First-principles data

Ti substituting for Al at the coincidence interface of Al$_3$Sc(111) with Ta-terminated WC-type TaN(0001), areal solute density 1/0.87 nm⁻², commensurate 1:4 surface cells, θ = 0°, ε(TaN) = -1.6%, -1.6%; RPBE (remark: the same calculation in r2SCAN missed its lab check; an idealized interface, with no sites tried inside the TaN; the conductor would break within itself first); Rice-Wang change in cleavage work per impurity atom (negative when embrittling), impurity left on the TaN side of the cleaved interface: 0.53 eV